compound, symmetry, system, method, remark, result, experiment
Au3 Ta1 Te4, P-43m, temperature: 300, r²SCAN, -, "lattice thermal conductivity along the most conductive direction at room temperature (BTE, r2SCAN) 1.70 W/m-K; Tr(κL)/3 of the isotopically pure material at room temperature (BTE, r2SCAN functional) 1.70 W/m-K; four-phonon contribution to the total scattering rate of heat-carrying phonons at room temperature (BTE, r2SCAN) 17 %; κ-weighted median phonon MFP (r2SCAN, BTE, 300 K) 76.4 nm", -
Br2 Pd1, Pnnm, -, HSE06+D3, -, calculated minimum direct energy gap 2.26 eV; crystal density 5.68 g/cm3, "Br2 Pd1 (monoclinic, P21/c): density = 5.173 g/cm³ (289 K)"
As1 O3 Tl1, P-31m, -, HSE06, -, magnetic moment per atom 0.00 μ_B/atom, -
NaInTe2, I-42d, -, HSE06, -, calculated minimum direct energy gap 2.12 eV, -
Li2 N3 Tc1, C2/m, -, r²SCAN, -, crystal density 4.65 g/cm3; atomisation energy per atom 4.12 eV atom⁻¹; DOS(EF) 0.055 per eV per atom, -
Ca2 N6 Si3 Zn1, P1, wavelength: 1064, "at 1064 nm, PBE carried to HSE06's gap by Miller's rule", -, "maximum phase-matched d_eff at 1064 nm 0.00 pm/V; phase-matched figure of merit d_eff²/n³ at 1064 nm 0.00 pm²/V²; powder d_eff (λ = 1064 nm) 2.07 pm/V; max. d_SHG (all polarizations parallel, λ = 1064 nm) 3.84 pm/V", -
LiNiAlSi, F-43m, -, PBEsol, -, calculated E_gap 0.00 eV, -
Nb1 Sn1 Ti1, Pnma, -, r²SCAN, -, crystal density 7.70 g/cm3; energy above the convex hull of competing phases 13 meV per atom; atomisation energy per atom 5.08 eV atom⁻¹; DOS(EF) 0.45 per eV per atom, -
B1 F4 Li1, C2221, -, "a learned potential, harmonic, on a structure that the potential relaxed and DFT didn't", -, "frequency of the softest zone-centre optic mode with a machine-learning interatomic potential (negative when imaginary) 32 cm⁻¹; highest Γ-point phonon frequency without LO-TO splitting (machine-learning potential) 1150 cm⁻¹; lowest phonon frequency at cell-doubling wavevectors from a machine-learning potential (negative if imaginary) 26 cm⁻¹; most negative phonon frequency (MLIP, 0 if no imaginary modes) 0 cm⁻¹; MLIP maximum phonon frequency 1204 cm⁻¹; mean phonon frequency ⟨ω⟩ (MLIP) 462 cm⁻¹", -
Ba1 Cu2 Sn2, C2/m, -, r²SCAN, -, crystal density 6.81 g/cm3; energy above the convex hull of competing phases 34 meV per atom; atomisation energy per atom 3.65 eV atom⁻¹; DOS(EF) 0.41 per eV per atom, -
Na2BaSnS4, I-42m, -, vdW-DF-cx, -, crystal density 3.42 g/cm3, "Na2BaSnS4 (tetragonal, I-42d): density = 3.498 g/cm³ (single crystal, calculated from X-ray cell)"
Y2BiThO4, P4/mmm, -, r²SCAN, -, magnetic moment per atom 0.00 μ_B/atom, -
Rb3SbO3, P213, -, r²SCAN, -, crystal density 4.23 g/cm3; energy above the convex hull of competing phases -96 meV per atom; atomisation energy per atom 3.54 eV atom⁻¹, -
Ca2 Nb2 O7, Cc, -, HSE06, -, static dielectric constant 82.9, Ca2 Nb2 O7 (phase not stated): static permittivity = 46
Ag1 Au1, P-6m2, -, anisotropic Eliashberg theory in PBEsol, -, anisotropic Eliashberg Tc 0.0 K, -
Ge1 Hf1 Se1 Te2, P21/m, "gap: G0W0, wavelength: 1064, thickness: 500", "r²SCAN+rVV10 with independent particles and G0W0's gap, where absorption reaches 1 per μm", "by direct transitions alone, 0.31 eV above the indirect gap", optical absorption edge taken at α = 1 μm⁻¹ 0.96 eV, -
LiCuH2, R-3m, -, r²SCAN, -, E_f -0.13 eV atom⁻¹, -
F4 Hg3 Tl4, Pmm2, -, optB86b-vdW, -, crystal density 9.22 g/cm3; energy above the convex hull of competing phases 35 meV per atom, -
Hg1 Rb1 Sc1 Se3, Cmcm, -, "an optimally tuned hybrid (PBE-based, with a spin-orbit correction)", -, excess of the minimum direct energy gap over Eg as predicted by the optimally tuned hybrid 0.00 eV, -
Ca2 Ge3 Pt1, P6/mmm, -, "r²SCAN+rVV10, from the Fermi surface", -, average plasma frequency ωp 3.21 eV, -
Ga2 Li1 Pd1, Fm-3m, -, r²SCAN, -, magnetic moment per atom 0.00 μ_B/atom, -
Bi2 Cl1 Cs1 F6, Imm2, -, r²SCAN+rVV10, -, magnetic moment per atom 0.00 μ_B/atom, -
Ni2 Si2 Th1, I4/mmm, -, "r²SCAN, from the optical spectrum", -, intraband plasma frequency 5.21 eV, -
Br2 In1 K1, R-3m, -, "r²SCAN+rVV10 with independent particles and HSE06's gap, at 589 nm", -, refractive-index anisotropy Δn at 589 nm (when below the direct energy gap) 0.016; n at 589 nm (for ħω < direct Eg) 2.03, -